Computed values

| Compound | Case | Method | Remark | Result |
|---|---|---|---|---|
| V_O with 2 N substituting for 2 adjacent O, near the amorphous Al2O3/amorphous InGaZnO4 interface | 0.4 Å into the a-Al2O3 from interface 2 | DFT (r2SCAN) | one site in one model; the defect moves or rebonds away from this site; includes a wider rearrangement of the stack; an unsure charge correction; the same calculation in HSE06 missed its lab check | transition level above valence band of amorphous InGaZnO4 (+3/+2) 1.39 eV |
| an O vacancy with added N near the interface of amorphous SiO2 on amorphous InGaZnO4 (model 2) | 1.2 Å into the amorphous InGaZnO4 from interface 1 | HISS | one site in one model; the same calculation in HSE06 missed its lab check | transition level above valence band of amorphous InGaZnO4 (+1/0) 2.47 eV |